Formula & Symmetry & Case & Method & Result & experimental value \\
\hline
Ag3Au & Pnma & Ga replacing Au, on 1 of 8 sublattice sites & PBEsol & density of states within about 0.4 eV of the Fermi level 0.268 states/eV per atom & - \\
Br6Li2RbSb & R-3 & - & MACE-MPA-0 (machine-learned potential) & shear modulus (Hill average) 7.05 GPa; Young's modulus (Hill average) 18.24 GPa; elastic constant C11 25.97 GPa; elastic constant C12 9.04 GPa; elastic constant C13 8.27 GPa; elastic constant C33 29.09 GPa & - \\
Ba3Fe2O9Pb & P-3m1 & neutral vacancy on the O sublattice (next to 2 Fe), 30-atom supercell & PBEsol+DMFT & largest lasting moment of a d shell in the paramagnet 4.339 μB; largest instantaneous moment of a d shell 4.415 μB & - \\
gallium arsenide & - & - & WC & calculated widest gap near the Fermi level 0.417 eV; calculated gap between filled and empty levels 0.417 eV & band gap = 1.5 eV (zincblende) \\